crystal  space group  method  DOS(EF) (with SOC) [per eV per atom]
cubic strontium platinum oxide Sr2Pt2O7  Fd-3m  r2SCAN meta-GGA  0.45
tetragonal europium iridium germanide EuIrGe3  I4mm  r2SCAN meta-GGA  0.58